Computed values

tetragonal Al2NaRbSe4 [I422, #97]; r2SCAN+rVV10; mass density: 3.92 g/cm^3; energy relative to competing phases: 50 meV/atom; E_coh: 3.77 eV per atom
T2-Al2MgC2 [P-3m1, #164]; DFT-r2SCAN; mass density: 2.98 g/cm^3; E_coh: 5.01 eV per atom
cubic BiNa3 [Fm-3m, #225]; r2SCAN+rVV10; mass density: 4.27 g/cm^3; energy relative to competing phases: 10 meV/atom; E_coh: 1.97 eV per atom [measured: BiNa3 (hexagonal, P63/mmc): density = 3.7 g/cm³ (calculated density)]
rhombohedral BiSbTeS2 [R-3m, #166]; r2SCAN+rVV10; mass density: 6.19 g/cm^3; energy relative to competing phases: 29 meV/atom; E_coh: 3.10 eV per atom
scheelite-type VScO4 [I4_1/a, #88]; DFT-r2SCAN; mass density: 4.25 g/cm^3; energy relative to competing phases: 24 meV/atom; E_coh: 6.46 eV per atom [measured: VScO4 (I41/amd): density = 3600 kg/m³, or 3.6 g/cm³]
tetragonal Bi2BaLi2 [P4/nmm, #129]; DFT-r2SCAN; mass density: 6.66 g/cm^3; energy relative to competing phases: -20 meV/atom; E_coh: 2.78 eV per atom; DOS(E_F): 0.40 per eV per atom
tetragonal CeGeO4 [I4_1/amd, #141]; DFT-r2SCAN; mass density: 5.64 g/cm^3; energy relative to competing phases: 38 meV/atom; E_coh: 5.93 eV per atom
rhombohedral CuPd3H2 [R-3m, #166]; DFT-r2SCAN; mass density: 10.36 g/cm^3; E_coh: 3.53 eV per atom; DOS(E_F): 0.254 per eV per atom